We ran r²SCAN+rVV10 on a C atom (in CO; bonded to O, and to Al of the surface; one of 2 alike) of the adsorbed product of the step W(CO)5* → W(CO)4* + CO* (earlier: W(CO)6 dissociates at its bond to CO) on clean (111) surface of aluminum (adsorption density 0.91 nm⁻²) (remark: the product may have lower forms) and found that its internuclear distance of the carbon-oxygen bond is 1.14 Å, its C–Al bond length to the surface is 2.01 Å and its z − z(top heavy atom of the adsorbate-free surface) is 2.0 Å. We ran HSE06 on a defect pair of a H interstitial and a vanadium atom occupying a Si lattice site in 4H-silicon carbide (4H polytype, charge -2, spin 1, on the quasi-cubic site of Si, about Cs symmetry, nucleus: Si with 4 C at 1.84 to 1.96 Å and 1 H at 1.86 Å, 2.97 Å from the atom with the most spin) (remark: the isotropic part lacks core polarization) and found that its ²⁹Si isotropic hf coupling (Axx + Ayy + Azz)/3 is -13.9 MHz and its anisotropic ²⁹Si hyperfine constant b (A∥ = a + 2b) is -0.67 MHz.